Computed values

According to PBEsol on rescaled r²SCAN geometries, a suspended (100)-oriented film, 1.1 nm in thickness, of molybdenum (#229) (7 layers of atoms, upper face decorated with ordered hydrogen adatoms (10.1 nm⁻²), J ∥ [011], T = 300 K) (remark: not checked against measurements) has a width-normalised Sharvin conductance GSh/W of 13.1 G₀/nm, a specific ballistic conductance Gb/A of 0.925 ×10¹⁵ S/m², a ballistic G/A as a fraction of the bulk value of 0.749 and a σ/σ_bulk in the constant relaxation time approximation with τ = τ_bulk of 0.370.
According to r²SCAN ΔSCF on r²SCAN+rVV10 geometries, a C atom (in C9H15Pt; bonded to H, 2 C and Pt, and to Ir of the surface) of the adsorbed product of the step Pt(MeCp)Me3 → C9H15Pt* + H* (Pt(MeCp)Me3 dissociates at a C-H bond of the ring's methyl) on (111) surface of iridium with 25% of its fcc hollows occupied by oxygen in a 2×2 superstructure (coverage 0.98 × 10¹⁴ cm⁻²) (remark: not checked against measurements; the product may have lower forms) has a core-level C 1s binding-energy shift (relative to C bonded to H, 2 C and Pt in gaseous Pt(MeCp)Me3, 1.43, 1.43 and 2.33 Å from its heavy neighbours, after adding the adsorbate-free surface's work function) of 0.03 eV, an initial-state part of the C 1s shift (relative to C bonded to H, 2 C and Pt in gaseous Pt(MeCp)Me3, 1.43, 1.43 and 2.33 Å from its heavy neighbours, after adding the adsorbate-free surface's work function) of 2.06 eV and a final-state (screening) part of the C 1s shift (relative to C bonded to H, 2 C and Pt in gaseous Pt(MeCp)Me3, 1.43, 1.43 and 2.33 Å from its heavy neighbours, after adding the adsorbate-free surface's work function) of -2.03 eV.
According to HSE06, a missing O atom in hafnon (hafnium silicate) (charge -1, spin 1/2, about Cs symmetry, nucleus: Hf with 7 O at 2.14 to 2.76 Å, with the most spin) (remark: hardly checked against measurements for such a metal; this charge is never the stable one; the orbital term is left out, and may be large; the isotropic part lacks core polarization) has a principal component of A(¹⁷⁷Hf) with the smallest absolute value of -39.5 MHz, an intermediate-magnitude principal value of the ¹⁷⁷Hf hyperfine tensor of -44.7 MHz and a ¹⁷⁷Hf A-tensor eigenvalue of largest magnitude of -69.4 MHz.
At the rev-vdW-DF2//r²SCAN+rVV10 level, the reaction aniline → NHPh* + H* (by N-H scission) on OH-terminated amorphous Al₂O₃ (7.2 OH nm⁻²) (1.11 nm² supercell) (remark: r2SCAN+rVV10 missed its lab check on barriers; one patch of a glass that a learned potential made; other bonds change too; the slab has a lower form) shows a surface reaction barrier starting from the adsorbed state of 1.29 eV and a ΔETS (vs. separated reactants) of -0.04 eV.
At the rev-vdW-DF2 level, Ru(CH₂CCH₂) adsorbed on the Ru (0001) facet shows a net charge of the adsorbed species by Bader analysis of -0.41 e, a ΔΦ (after minus before adsorption) at one adsorbate per 1.02 nm² of -0.77 eV and a maximum harmonic vibrational wavenumber of the adsorbate of 3041 cm-1.
At the PBE0-D3(BJ) level, the gas-phase reaction As(SH)3 → As(SH)2 + SH shows an As-S bond distance to the departing ligand in the reactant complex of 2.245 Å, a total Wiberg-Mayer bond order to the leaving ligand of 0.97, an inverse compliance constant of the breaking bond of 193 N/m, a net Bader charge on the leaving group in the reactant of -0.30 e and a non-ZPE-corrected dissociation energy to fragments in their unrelaxed geometries of 255 kJ/mol.
At the harmonic transition-state theory on optB88-vdW//rev-vdW-DF2 level, the reaction TiCpNCl2* + H* → TiCpNCl* + HCl* on N/Ti-terminated TiN(100) (remark: the same calculation in rev-vdW-DF2 missed its lab check on barriers; a lower minimum lies just before the saddle; probably too high; only an estimate, as no saddle converged; a reactant or product has no intact minimum) shows a log10 of the forward rate constant in s⁻¹ at 200 °C, per site at unit coverages of -8.5, a log10 of the forward rate constant in s⁻¹ at 300 °C, per site at unit coverages of -4.3 and a log10 of the forward rate constant in s⁻¹ at 400 °C, per site at unit coverages of -1.3.
At the transition-state theory on rev-vdW-DF2//r²SCAN+rVV10 (no better than guessing on published processes) level, the initial uptake of tricarbonyl(trimethylenemethane)ruthenium after the inhibitor butanal (100 Pa; a layer with a one-molecule gap in each cell wherever it stays) on amorphous Si₃N₄ with 4.3 NH₂/nm² and 4.3 NH/nm² vs amorphous SiO₂ with 4.1 OH/nm² (at 10 Pa precursor) (remark: this method missed its lab check on sticking probabilities; first steps on ideal surfaces, not a film's selectivity; one patch of a glass that a learned potential made; the limits are for a further step that takes 1 s or no time; the reference surface relaxed to a lower form; the slab has a lower form; this approach missed its lab check on selectivity) shows a lower-bound log₁₀ uptake-rate ratio, Si₃N₄/SiO₂, at 150 °C of -6.4, a lower-bound log₁₀ uptake-rate ratio, Si₃N₄/SiO₂, at 250 °C of -6.5, a lower-bound log₁₀ uptake-rate ratio, Si₃N₄/SiO₂, at 350 °C of -5.2, an upper limit of lg(R_Si₃N₄/R_SiO₂) at T = 150 °C of -1.2, an upper limit of lg(R_Si₃N₄/R_SiO₂) at T = 250 °C of 1.4 and an upper limit of lg(R_Si₃N₄/R_SiO₂) at T = 350 °C of 3.4.
At the harmonic transition-state theory on RPBE//rev-vdW-DF2 level, the reaction SiHCl3* → SiHCl2* + Cl* on Si-terminated tetragonal WSi2(112) (remark: the reactant is unbound in this method, so this means little) shows a decadic logarithm of the forward rate coefficient in s⁻¹ at 200 °C of 5.0, a decadic logarithm of the forward rate coefficient in s⁻¹ at 300 °C of 6.2 and a decadic logarithm of the forward rate coefficient in s⁻¹ at 400 °C of 7.1.
At the PBEsol on rescaled r²SCAN geometries (VASP) level, indium replacing silver at the intrinsic stacking fault on the (111) plane in silver (#225) (vs. its position in the bulk host) (remark: not checked against measurements) shows a site energy at 1.2 Å from the fault center (hexagonal stacking) of -0.040 eV and an E_seg (cubic stacking, 3.6 Å from the fault midplane) of -0.016 eV.
At the r2SCAN level, lithium niobate (#161) (LiNbO₃-type, equibiaxial tensile strain in the (101̄0) plane, relaxed along the plane normal) (remark: not checked against measurements) shows a biaxial σ_ideal (true stress, first peak) of 10.2 GPa, a biaxial engineering strain at peak stress of 6.4 % and an ideal-strength-to-biaxial-modulus ratio of 0.040.
At the transition-state theory on HSE06-D3(BJ)//r²SCAN+rVV10 with a CCSD(T) cluster correction level, the reaction O-H* + SiH2Me2 → O-SiHMe2* + H2 (first ligand exchange) on amorphous SiO₂ surface with 4.1 OH groups per square nanometer (1.45 nm² supercell) (remark: r2SCAN+rVV10 missed its lab check on barriers; one patch of a glass that a learned potential made) shows a log10 reaction rate (s⁻¹ per free site, from the gas, 1 Torr, 100 °C) of -13.7, a log10 reaction rate (s⁻¹ per free site, from the gas, 1 Torr, 200 °C) of -10.5, a log10 reaction rate (s⁻¹ per free site, from the gas, 1 Torr, 300 °C) of -8.4, a log10 reaction rate (s⁻¹ per free site, from the gas, 1 Torr, 400 °C) of -6.9, a log10 of the first-order rate constant in s⁻¹ for barrier crossing from the adsorbed state at 100 °C of -11.3 and a log10 of the first-order rate constant in s⁻¹ for barrier crossing from the adsorbed state at 200 °C of -6.4.
At the r²SCAN+rVV10 level, a structurally rearranged, initially clean (001) face of monoclinic HfO₂ that has adsorbed 5.7 HF molecules per square nanometer (1.05 nm² surface cell) (remark: a rebuilt layer, which a real surface needn't reach) shows an initial mean Bader charge of surface Hf later bonded to 1 added F of 2.65 e, a mean QTAIM (Bader) atomic charge of surface Hf in the modified surface, 1 added F attached of 2.74 e, an initial mean bond distance to back-bonded O neighbors, intact bonds, for surface Hf that takes up 1 added F of 2.096 Å and a dbb(Hf–O), mean over intact back bonds, after modification, surface Hf bonded to 1 added F of 2.123 Å.
At the r2SCAN level, P on O's site in rutile SnO2 (P42/mnm) (charge +5, P relaxed off the site, like an interstitial beside a vacancy) (remark: its structure depends on the supercell's size) shows an on-site spring constant k_min of phosphorus in the most compliant direction of 23.9 eV/Å², an on-site force constant of P along the intermediate principal axis of 33.2 eV/Å² and an on-site spring constant k_max of phosphorus in the direction of greatest stiffness of 36.4 eV/Å².
According to PBEsol ΔSCF on r²SCAN geometries, a Hf atom (bonded to 6 O at 1.96 to 2.45 Å; 5.5 Å into the amorphous HfO2 from the electrode's outer plane) in a stack of amorphous HfO₂ film with TiN(001) top and bottom electrodes and 5.2 × 10¹⁴ cm⁻² of extra oxygen (remark: atoms' shifts narrowly missed their lab check; one small model of the interface; the stack has a lower, rebuilt form; the shift's zero is unsure by a few tenths of an eV; the frozen core made Hf's shifts 21% too large in test molecules) has a core-level shift (CLS) of Hf 4f from its mean binding energy in amorphous HfO₂ between 3 and 5.5 Å from the metal of -0.07 eV, a Hf 4f core-level shift in the initial-state approximation with respect to the mean line in the amorphous HfO₂ between 3 and 5.5 Å from the metal of -0.17 eV and a total minus initial-state Hf 4f core-level shift (both relative to the mean line in amorphous HfO₂ at 3 to 5.5 Å from the metal) of 0.10 eV.
At the HSE06 on r²SCAN geometries level, an In atom (bonded to 6 O; to 5 O without the defect; 2.60 Å from the defect) at interstitial H (charge +1; as a hydroxyl; nearest metals Zn at 2.5 Å, Ga at 2.5 Å, In at 2.6 Å, Zn at 2.6 Å and In at 2.9 Å) in amorphous InGaZnO4 (remark: such values missed their lab check, which had only other elements; a learned potential made the glass; includes a lasting rearrangement of the glass) shows a C_Q(¹¹⁵In) of 384 MHz.
At the r2SCAN level, an H atom (neighbours In at 1.89 Å (which has 5 O), In at 1.97 Å (5 O); nearest O at 2.52 and 2.57 Å) at interstitial H (charge -1; as H on metal; nearest metals In at 1.9 Å, In at 2.0 Å, Ga at 3.0 Å, In at 3.1 Å and In at 3.4 Å) in non-crystalline In-Ga oxide of metal composition In:Ga = 3:1 (remark: such values missed their lab check, which had only other elements; a learned potential made the glass; usually not the lowest form at this charge; includes a lasting rearrangement of the glass) shows a quadrupolar coupling C_Q(²H) of 0.060 MHz and a ηQ of 0.07.
At the ωB97M-V//r²SCAN+rVV10 level, the reaction N-H* + Zr(NEtMe)4 → N-Zr(NEtMe)3* + HNEtMe (first ligand exchange) on NH₂/NH-terminated β-Si₃N₄(0001) (6.0 NH₂ nm⁻², 6.0 NH nm⁻²) (1.50 nm² surface cell) (remark: r2SCAN+rVV10 missed its lab check on barriers) shows a barrier height referenced to the adsorbed state of 0.86 eV, a relative energy of the transition state (zero = separated reactants) of -0.16 eV and an Eb,rev referenced to the adsorbed products of 0.52 eV.
According to r²SCAN on r²SCAN+rVV10 geometries, a Nb atom (bonded to H and 5 Cl) of intact adsorbed NbCl5 on Si(100)-(2×1), with one H on each dimer atom (coverage 0.85 per nm²) has a ground-state QTAIM charge of Nb of 2.35 e.
According to ωB97M-V/SMD//B3LYP-D4 with no outer waters, the aqueous [In(CH₄N₂S)(H₂O)₅]³⁺ ion (octahedral, singlet, ligand bound by 1 S; ligand, in any protonation state: thiourea) has a Wiberg bond index between In and the ligand S atom of 0.70 and a Wiberg bond index (WBI) of the In–water bond of 0.30.
At the ωB97M-V//PBE0-D3(BJ) level, the gas-phase reaction MoHF3 → MoF2 + HF (remark: not checked against measurements; spin-contaminated; the products need a change of spin) shows an enthalpy of activation, ΔH‡, at T = 298 K for one step of 270.6 kJ/mol, a single-step barrier height in Gibbs free energy at 298 K and 1 bar of 264 kJ/mol, a single-step barrier height in Gibbs free energy at 500 K and 1 bar of 261 kJ/mol and a single-step barrier height in Gibbs free energy at 700 K and 1 bar of 259 kJ/mol.
At the r2SCAN level, interstitial Cu in amorphous GeO₂ (total cell charge 0, mean over cells of the lowest-energy site) (remark: not checked against measurements; a learned potential made the glass) shows a solution energy with bulk copper as the reference state of 1.45 eV and an E_sol vs. isolated Cu atom of -2.44 eV.
According to HSE06 on r²SCAN geometries, Si (Fd-3m) with Te on 3.12% of the Si sites (1.5×10²¹ cm⁻³) (periodic array of neutral dopants, at the undoped r2SCAN lattice, no spin-orbit coupling) (remark: not checked against measurements) has an EF − EC (rigid-band approximation, undoped host at the same electron concentration) of 0.536 eV and a rigid-band DOS at EF of the host at the same n-type carrier concentration of 9.8e+21 per eV per cm³.
At the HSE06 on r²SCAN geometries level, an In atom (bonded to 6 O at 2.08 to 2.41 Å) in amorphous In-Ga-Zn oxide (In:Ga:Zn = 2:1:1) (defect-free, quenched sample 2) (remark: such values missed their lab check, which had only other elements; a learned potential made the glass) shows a C_Q(¹¹⁵In) of -260 MHz.